Formula  System  Method  Remark  Result
OH-terminated α-cristobalite SiO₂(101) bearing 4.9 single Si–OH groups per square nanometer  C atom (in C8H20MoN3; bonded to 3 H and C; one of 6 alike) of the adsorbed product of the step O-Mo(NtBu)2(NMe2)* + NH3 → O-Mo(NtBu)2(NH2)* + HNMe2 (earlier: Mo(NtBu)2(NMe2)2 binds at O-H and loses NMe2 as HNMe2), 0.61 nm⁻² coverage  PBEsol ΔSCF on r²SCAN+rVV10 geometries  its lab check passed, but had no case like this; the product may have lower forms  core-level C 1s binding energy (from the vacuum level of the adsorbate-free surface, calibrated to one measured line) 290.17 eV
Si₀.₅Ge₀.₅(100)-(2×1):H with one H per dimer atom  C atom (in C5H9N2, which has no bond to the surface; bonded to H, C and N; one of 2 alike) of reacted 1,3-dimethylimidazol-2-ylidene (turned into C5H9N2 (with H from the slab, with no bond to the surface)), 0.82 nm⁻² coverage  r²SCAN ΔSCF on r²SCAN+rVV10 geometries  one random arrangement of the alloy; other products may be lower  core-level C 1s binding energy (from the vacuum level of the adsorbate-free surface, calibrated to one measured line) 290.30 eV
gaseous bis(acetylacetonato)palladium (Pd(acac)2)  C atom (bonded to 3 H and C; one of 4 alike), one molecule in free space  RPBE ΔSCF on r²SCAN+rVV10 geometries  its lab check passed, but lacked some of these elements  core-level C 1s binding energy (from the vacuum level, calibrated to one measured line) 290.47 eV; core-level C 1s binding-energy shift (relative to C bonded to 4 H in gaseous CH4) -0.37 eV
clean Co(0001)  C atom (in C6H6N; bonded to H and 2 C; one of 2 alike) of the adsorbed product of the step aniline → NHPh* + H* (aniline dissociates at a bond to H), 1.19 nm⁻² coverage  PBEsol ΔSCF on r²SCAN+rVV10 geometries  its lab check passed, but had no case like this; the product may have lower forms  core-level C 1s binding energy (from the Fermi level, calibrated to one measured line) 284.67 eV